First-principles data

Crystal & Symmetry & Theory & Mean bond length between the Mn site and its 12 nearest neighbours [Å] \\
\hline
Fe$_{4}$Pt$_{3}$Mn & C2/m & GGA-PBEsol & 2.633 \\